First-principles data

1. TaW2As [P4/nmm]: DFT (r2SCAN) formation energy from the elements -0.20 eV atom⁻¹
2. BaO [P6₃/mmc]: r2SCAN+rVV10 formation energy from the elements -2.76 eV atom⁻¹ [lab value: BaO (Fm-3m): formation enthalpy = -558 kJ/mol (298 K)]
3. AlSCl [P3̄m1]: optB86b-vdW formation energy from the elements -1.40 eV atom⁻¹
4. Mg [Fd3̄m]: r2SCAN+rVV10 formation energy from the elements 0.08 eV atom⁻¹
5. Sr₁₆Hf₇TeO₃₂ [Pm], nonmagnetic calculation: PBE0 formation energy from the elements -3.11 eV atom⁻¹
6. Rb₂TiCl₄ [C2/c]: r2SCAN+U formation energy from the elements -2.10 eV atom⁻¹ [lab value: Rb2TiCl4 (phase not stated): formation enthalpy = -353.5 kcal/mol]
7. SrIrO₄ [Pbcn]: DFT (r2SCAN) formation energy from the elements -1.65 eV atom⁻¹
8. Co₂NiPt₃ [Cmmm]: DFT (r2SCAN) formation energy from the elements -0.14 eV atom⁻¹
9. MgZn13P4Se8 [P-42m]: r2SCAN+rVV10 formation energy from the elements -0.62 eV atom⁻¹
10. Cu₂₄Al₇Sn [Fm3̄m]: DFT (r2SCAN) formation energy from the elements -0.15 eV atom⁻¹
11. TaWCoNiB₂ [Pmn2₁]: DFT (r2SCAN) formation energy from the elements -0.52 eV atom⁻¹
12. petzite Ag₃AuTe₂: r2SCAN+rVV10 formation energy from the elements -0.08 eV atom⁻¹
13. hexagonal La2O3 [P-3m1]: r2SCAN+rVV10 formation energy from the elements -3.74 eV atom⁻¹ [lab value: formation enthalpy = -1800 kJ/mol (298 K)]
14. Mo3As [Pm-3n]: DFT (r2SCAN) formation energy from the elements -0.02 eV atom⁻¹
15. K3InSb2 [P21/c]: r2SCAN+rVV10 formation energy from the elements -0.57 eV atom⁻¹
16. PaTaC2 [Pnma]: DFT (r2SCAN) formation energy from the elements -0.72 eV atom⁻¹